DFT results

Formula; Space group; Theory; Remark; Result
Ti2Rh2Zn; Immm; r2SCAN; -; interband ε2 averaged over 800–2500 nm 38
K2PaI2Br4; C2/m; r²SCAN+rVV10; -; "magnitude of the Pa spin magnetic moment with spin-orbit coupling 0.90 Bohr magnetons; net spin moment μS from a spin-orbit calculation 0.94 μB per formula unit"
Ti2PTe; R3m; r2SCAN; -; bulk modulus K 108 GPa
Ni3PoO6; R3; r²SCAN+U; -; "energy above hull (E_hull) 34 meV/atom; density ρ 7.30 g/cm³; SOC-corrected formation energy -1.000 eV per atom"
Ba6H8S; R-3; r2SCAN; -; local magnetic moment on Ba 0.04 Bohr magnetons
Mn3Zn5; Cmmm; r2SCAN; -; "average Bader volume of Mn 13.2 Å^3; average Bader volume of Zn 14.6 Å^3"
Zn4OF6; P42/nmc; r²SCAN shifted to the HSE06 gap; -; "energy at which direct absorption first reaches 1 per micrometre 5.52 eV; calculated energy difference ΔE (absorption onset minus band gap) 0.35 eV; energy at which direct absorption first reaches 10 per micrometre 6.88 eV; 589 nm absorption coefficient due to k-conserving transitions 0.00 per μm; limiting efficiency of a 0.5-micrometre-thick solar cell based on the direct absorption spectrum 0.0 %"
KZn4As2P; P4/mmm; r2SCAN; -; "Vzz at the K nucleus -0.25 ×10²¹ V/m²; EFG asymmetry (K) 0.00; modulus of the potassium nuclear quadrupole coupling e²Qq/h 0.360 MHz; maximum potassium nuclear quadrupole resonance (NQR) frequency 0.180 MHz; Vzz at the Zn nucleus -4.89 ×10²¹ V/m²; EFG asymmetry (Zn) 0.55"
VO2 (vanadium(IV) oxide); Pnma; HSE06; -; calculated smallest valence-to-conduction band separation at the same k-point 2.37 eV
ZrFeZn; Imma; r2SCAN; -; "number of 4d electrons per zirconium atom in filled states 3.3; normalized first moment of the occupied Zr 4d projected density of states about EF -1.79 eV; number of 3d electrons per iron atom in filled states 6.8; normalized first moment of the occupied Fe 3d projected density of states about EF -2.42 eV; number of 3d electrons per zinc atom in filled states 9.9; normalized first moment of the occupied Zn 3d projected density of states about EF -7.21 eV"
Ba3Y2OsO9; P-3m1; r2SCAN; -; "magnetic polarization J 0.10 T; spin polarization at the Fermi level 100 %"
NdCrO4Cl; C2/m; r²SCAN shifted to the HSE06 gap; 4f levels left out; "energy at which direct absorption first reaches 1 per micrometre 3.28 eV; calculated energy difference ΔE (absorption onset minus band gap) 0.58 eV; energy at which direct absorption first reaches 10 per micrometre 3.62 eV; 589 nm absorption coefficient due to k-conserving transitions 0.00 per μm; limiting efficiency of a 0.5-micrometre-thick solar cell based on the direct absorption spectrum 2.4 %"